Computed values

| compound | system | functional | remark | interfacial Zr–Ti contact density (Zr in the film, Ti in the electrode) [per nm²] | shortest distance from a film zirconium atom to an electrode titanium atom [Å] | mean contact distance between the film's zirconium and the electrode's titanium atoms [Å] |
|---|---|---|---|---|---|---|
| ferroelectric Pca2_1 ZrO2(001) film sandwiched between Ti-terminated TiN(111) electrodes under short-circuit conditions | 8 cation planes thick, rock-salt TiN strained to fit the film, abrupt single-domain model, polarization counted from cubic fluorite, with 1/2 H added for each outermost cation at its top interface, polarized away from the top interface, at the interface that the polarization points away from | r2SCAN+rVV10 | not checked against measurements | 22.5 | 2.81 | 3.39 |